Crystal  System  Method  Remark  (+1/0) charge transition level above the VBM of 4H-SiC [eV]  (0/-1) charge transition level above the VBM of 4H-SiC [eV]
interstitial hydrogen near the interface of nitridated SiO2 on 4H-polytype SiC(11-20)  depth 3.7 Å on the 4H-SiC side of interface 1, 1-C/1-Si bonded at q = +1, 3-fold Si bonded at q = -1  r²SCAN  one site in one model; a metastable level in HSE06; the same calculation in HSE06 missed its lab check  1.98  0.92